{"compound": "atomic Cl adlayer on Si-terminated C49-TiSi2(021) (a < c < b)", "system": "lateral cell area: 1.36 nm²", "method": "rev-vdW-DF2", "remark": "not checked against measurements; the surface itself rearranges", "mean formation energy per adsorbate at 8.8 per nm², against Cl2(g) [eV]": -2.04}
{"compound": "CH3O overlayer on CoSi(100) with both Co and Si exposed", "system": "lateral cell area: 1.17 nm²", "method": "RPBE//rev-vdW-DF2", "remark": "not checked against measurements; the surface itself rearranges", "mean formation energy per adsorbate at 6.8 per nm², referenced to CH4(g), H2O(g) and H2(g) [eV]": 1.15}
{"compound": "CHC-covered Si-terminated CoSi2(111)", "system": "lateral cell area: 1.12 nm²", "method": "r2SCAN+rVV10//rev-vdW-DF2", "remark": "not checked against measurements; the surface itself rearranges; lies above a mixture of thinner and denser layers in rev-vdW-DF2", "average formation energy per adsorbed species at 10.8 per square nanometre, relative to CH4 and H2 in the gas phase [eV]": 4.19}
{"compound": "CH overlayer on tetragonal MoSi2(112) with Si termination", "system": "lateral cell area: 1.24 nm²", "method": "rev-vdW-DF2", "remark": "not checked against measurements", "average formation energy per adsorbed species at 0.8 per square nanometre, relative to CH4 and H2 in the gas phase [eV]": 0.80, "average formation energy per adsorbed species at 3.2 per square nanometre, relative to CH4 and H2 in the gas phase [eV]": 0.93, "average formation energy per adsorbed species at 9.7 per square nanometre, relative to CH4 and H2 in the gas phase [eV]": 1.26}